DFT results

Calculations on Ho2Au (space group I4/mmm, no. 139) with r2SCAN yield a density of 11.34 g/cm^3, an energy above the convex hull of competing phases of 120 meV per atom and a density of states at the Fermi level of 0.64 per eV per atom. With PBE, we obtain for Cs2AgMoCl6 (space group Fm-3m, no. 225) a density of 3.91 g/cm^3, an energy above the convex hull of competing phases of 49 meV per atom and an atomisation energy per atom of 3.19 eV/atom. With r2SCAN, we obtain for LaPtGe2 (space group Cmcm, no. 63) a density of 9.39 g/cm^3, an energy above the convex hull of competing phases of -27 meV per atom, an atomisation energy per atom of 5.35 eV/atom and a density of states at the Fermi level of 0.33 per eV per atom. With r2SCAN, we obtain for LuCo4B4 (space group P42212, no. 94) a density of 8.49 g/cm^3, an energy above the convex hull of competing phases of 10 meV per atom, an atomisation energy per atom of 5.76 eV/atom and a density of states at the Fermi level of 0.20 per eV per atom. With r2SCAN, we obtain for CuMnO3 (space group P-1, no. 2) a density of 5.74 g/cm^3, an energy above the convex hull of competing phases of 6 meV per atom and an atomisation energy per atom of 4.63 eV/atom. With r2SCAN, we obtain for ScGa(BO3)2 (space group R-3, no. 148) a density of 4.16 g/cm^3, an energy above the convex hull of competing phases of -1 meV per atom and an atomisation energy per atom of 6.44 eV/atom. With PBE, we obtain for SmPd2In (space group Fm-3m) a density of 9.72 g/cm^3, an energy above the convex hull of competing phases of 36 meV per atom and a density of states at the Fermi level of 0.61 per eV per atom. With r²SCAN+U+rVV10, we obtain for Mn2CrI6 (space group P21/c, no. 14) a density of 5.07 g/cm^3 and an energy above the convex hull of competing phases of 25 meV per atom. With r2SCAN, we obtain for V13Al3 (space group Pm-3m) a density of 5.45 g/cm^3, an energy above the convex hull of competing phases of 15 meV per atom, an atomisation energy per atom of 4.66 eV/atom and a density of states at the Fermi level of 0.43 per eV per atom. Calculations on Sr9FeO10 (space group Pmmm) with r²SCAN+U yield a density of 5.02 g/cm^3 and an energy above the convex hull of competing phases of 12 meV per atom. Calculations on Sr2Ag(PO4)2 (space group C2/m) with r2SCAN yield a density of 4.07 g/cm^3, an energy above the convex hull of competing phases of 4 meV per atom and an atomisation energy per atom of 5.35 eV/atom. With r2SCAN, we obtain for Cu(NO3)2 (space group C2/c) a density of 2.30 g/cm^3, an energy above the convex hull of competing phases of 32 meV per atom and an atomisation energy per atom of 3.73 eV/atom. Calculations on BaMnSbF (space group P4/nmm, no. 129) with r²SCAN+rVV10 yield a density of 5.72 g/cm^3, an energy above the convex hull of competing phases of -54 meV per atom and an atomisation energy per atom of 4.44 eV/atom. Calculations on FeO2 (space group P2/c, no. 13) with r²SCAN+U yield a density of 5.07 g/cm^3 and an energy above the convex hull of competing phases of 207 meV per atom. Calculations on C15 HfFe2 (space group Fd-3m) with r2SCAN yield a density of 11.09 g/cm^3, an energy above the convex hull of competing phases of -119 meV per atom, an atomisation energy per atom of 5.49 eV/atom and a density of states at the Fermi level of 0.47 per eV per atom. Calculations on VOCl2 (space group Imm2, no. 44) with r2SCAN yield a density of 2.91 g/cm^3, an energy above the convex hull of competing phases of -41 meV per atom and an atomisation energy per atom of 4.46 eV/atom. In the lab, VOCl2 (Immm) shows a density of 2.88 g/cm³ (293 K, pycnometry). With optB86b-vdW, we obtain for KAc5Bi4S2 (space group P-3m1, no. 164) a density of 7.82 g/cm^3 and an energy above the convex hull of competing phases of 35 meV per atom. With r²SCAN+rVV10, we obtain for SrB2O4 (space group C2/c) a density of 3.41 g/cm^3, an energy above the convex hull of competing phases of 29 meV per atom and an atomisation energy per atom of 6.65 eV/atom. Calculations on SrGaGe (space group P63mc) with r2SCAN yield a density of 5.10 g/cm^3, an energy above the convex hull of competing phases of 10 meV per atom, an atomisation energy per atom of 3.46 eV/atom and a density of states at the Fermi level of 0.30 per eV per atom. Calculations on Li3FeN2 (space group Ibam) with r2SCAN yield a density of 3.16 g/cm^3, an energy above the convex hull of competing phases of -85 meV per atom and an atomisation energy per atom of 3.73 eV/atom. Calculations on B2 HfCo (space group Pm-3m) with PBE yield a density of 12.39 g/cm^3, an atomisation energy per atom of 6.10 eV/atom and a density of states at the Fermi level of 0.62 per eV per atom. Calculations on NaHF(BF4) (space group P-1, no. 2) with r2SCAN yield a density of 2.52 g/cm^3, an energy above the convex hull of competing phases of 6 meV per atom and an atomisation energy per atom of 4.54 eV/atom. Calculations on ErWSi3 (space group P63/mmc, no. 194) with r2SCAN yield a density of 8.40 g/cm^3 and a density of states at the Fermi level of 0.205 per eV per atom. With r2SCAN, we obtain for Mo2FeB2 (space group P4/mbm, no. 127) a density of 8.50 g/cm^3, an energy above the convex hull of competing phases of -31 meV per atom, an atomisation energy per atom of 6.11 eV/atom and a density of states at the Fermi level of 0.38 per eV per atom. When Mo2FeB2 (P4/mbm) is measured, the density is 8.441 g/cm³. Calculations on Cs2(OH)2·H2O (space group C2, no. 5) with r2SCAN yield a density of 3.67 g/cm^3, an energy above the convex hull of competing phases of 17 meV per atom and an atomisation energy per atom of 3.46 eV/atom. With r2SCAN, we obtain for Lu4Ge2O (space group I4/mmm, no. 139) a density of 9.89 g/cm^3, an atomisation energy per atom of 5.38 eV/atom and a density of states at the Fermi level of 0.397 per eV per atom. With r²SCAN+D3, we obtain for Sb6O13 (space group Cm, no. 8) a density of 5.62 g/cm^3 and an energy above the convex hull of competing phases of 51 meV per atom. Calculations on Li4Mg3GeAs2 (space group P3m1, no. 156) with r2SCAN yield a density of 2.94 g/cm^3, an energy above the convex hull of competing phases of 23 meV per atom and an atomisation energy per atom of 2.79 eV/atom. With r2SCAN, we obtain for U2BN (space group P21/m, no. 11) a density of 14.64 g/cm^3, an energy above the convex hull of competing phases of 212 meV per atom, an atomisation energy per atom of 6.25 eV/atom and a density of states at the Fermi level of 0.97 per eV per atom. Calculations on NaF2 (space group P21/m, no. 11) with r²SCAN+rVV10 yield a density of 2.62 g/cm^3, an energy above the convex hull of competing phases of 16 meV per atom and an atomisation energy per atom of 2.97 eV/atom. With r²SCAN+rVV10, we obtain for TlPb2ScS4 (space group R-3m, no. 166) a density of 6.57 g/cm^3 and an atomisation energy per atom of 4.22 eV/atom. With r2SCAN, we obtain for Li3CaSiN3 (space group C2/m, no. 12) a density of 2.68 g/cm^3 and an atomisation energy per atom of 4.29 eV/atom.